At the DFT (LDA) level, Ba2MnO2Cl2 (I4/mmm) (on the lattice of Sr2MnO2Cl2) shows a net spin moment of 0.62 μB/atom.

At the BLYP level, PdNi2Ga (P4/mmm) (same cell size and shape as PdNi2Al) shows a net spin moment of 0.19 μB/atom.